According to r2SCAN, CoSrAs2 (Cmcm, no. 63) has a V/N of 19.9 A^3/atom.

At the r2SCAN+U level, CrO5S (Pnma, no. 62) shows a nearest-neighbour bond length d(S–O) of 1.47 Å and a nearest-neighbour bond length d(Cr–O) of 1.78 Å.

According to r2SCAN+rVV10, Cs3Er3US8 (R-3m) has a ΔH_f of -2.10 eV per atom.

At the r2SCAN level, RuGa2Sr6O12 (C2/m, no. 12) shows a hole mass 4° off the bc-plane normal of 14 m₀, a b-axis hole effective mass of 16 m₀ and a m* of holes at 4° from the c-axis of 19 m₀.

At the r2SCAN+U level, Sn2Fe3Li5O10 (P-1, no. 2) shows a ⟨V_Bader⟩(Li) of 3.1 Å^3, a ⟨V_Bader⟩(Fe) of 8.6 Å^3, a ⟨V_Bader⟩(Sn) of 9.7 Å^3 and a ⟨V_Bader⟩(O) of 13.6 Å^3.

According to r2SCAN+rVV10, Ca2BrClF2 (P4mm) has a V/N of 18.2 A^3/atom.

At the r2SCAN level, InAu4Ca (Cmcm, no. 63) shows a mean Bader charge on calcium atoms of 1.46 e, a mean Bader charge on gold atoms of -0.54 e and a mean Bader charge on indium atoms of 0.71 e.

According to r2SCAN, Al5Ni3 (C2/c, no. 15) has a nearest-neighbour bond length d(Ni–Al) of 2.43 Å.

At the r2SCAN level, SnGa3Sc4 (Imm2, no. 44) shows a density of states at the Fermi energy of 0.76 per eV per atom.

At the r2SCAN level, Au3Y2Si2 (C2/m, no. 12) shows an ε_2^inter(3 eV) of 14 and an ε_2^inter(5 eV) of 8.1.

At the r2SCAN level, AgPdB2F8 (C2/m, no. 12) shows a theoretical minimum direct energy gap of 1.18 eV.

According to r2SCAN, PtIrRh6 (P4/mmm, no. 123) has a plasma energy of 7.74 eV, a root mean square (RMS) electron velocity on the Fermi surface of 5.27 ×10⁵ m/s, a product of resistivity and mean free path of 4.65 ×10⁻¹⁶ Ω m², a plasma frequency along the direction where it is lowest of 7.05 eV, a Drude plasma energy (maximum over directions) of 8.06 eV and a best-axis ρλ of 4.32 ×10⁻¹⁶ Ω m².